DFT results

Formula & Symmetry & Method & D(E) averaged from about 0.4 eV below to about 0.4 eV above E$_{F}$ [states/eV per atom] \\
\hline
hexagonal AgCu$_{6}$In & P$\bar{6}$m2 & PBEsol & 0.265 \\